GeSi₂O₆ in C222, #21, -1% biaxial strain parallel to (100) | DFT-PBEsol (remark: doubtful) | shortest Ge nearest-neighbour distance 1.746 angstrom | distance from germanium to the furthest atom in its first coordination sphere 1.746 angstrom